Simulation summary

Compound & Space group & Method & Remark & Formation energy [eV per atom] & expt. \\
\hline
VO$_2$(R) & - & DFT-PBE & doubtful: it includes the strain energy of another functional's geometry & -2.34 & formation enthalpy -713 kJ/mol (tetragonal) \\
WSSe & P$\bar{6}$m2, No. 187 & DFT-PBEsol & doubtful: it includes the strain energy of another functional's geometry & -0.74 & - \\
SrMgTi$_2$O$_6$ & I$\bar{4}$2m, No. 121 & DFT-PBEsol & - & -3.06 & - \\
LaCuAl3 & I4mm & PET-MAD-S 1.6 (machine-learned potential) & - & -0.51 & - \\